DFT results

| Compound | Case | Theory | Remark | Result |
|---|---|---|---|---|
| amorphous SiO2 functionalized with Si-CH3 at 4.1 groups per nm² | etch step (*O)3Si(CH3) + HCl(g) → (*O)3SiCl + CH4(g) (HCl replacing CH3), Si center with bond distances of 1.61, 1.64 and 1.66 Å to O and 1.84 Å to C before reaction, 1.84 Å bond cleaved, 1.45 nm² simulation cell | r2SCAN+rVV10 | may include the release of crowding strain; one patch of a glass that a learned potential made; one site of one small amorphous model | calculated electronic gap of the thin product slab (surface states included, no gas-phase products present) 6.00 eV |
| hydrogen-terminated silicon (111) with one Si-H bond per top-layer atom | etch step (*Si)GeH2F + HCl(g) → *SiH + GeH2ClF(g) (HCl breaking the last Ge-Si back bond), cell area 1.15 nm² | HSE06-D3(BJ)//r2SCAN+rVV10 | its k-points omit Γ, so the gap may be too wide | calculated thin-slab energy gap before the reaction step, taking surface states into account 1.85 eV; HOMO level of the slab before the etch step (E_vac = 0) -5.49 eV; LUMO level of the slab before the etch step (E_vac = 0) -3.63 eV; calculated thin-slab energy gap at the reaction saddle point, taking surface states into account 1.85 eV; calculated electronic gap of the thin product slab (surface states included, no gas-phase products present) 1.85 eV; highest occupied eigenvalue of the reacted slab, referenced to the vacuum level, with no gas-phase products present -5.27 eV |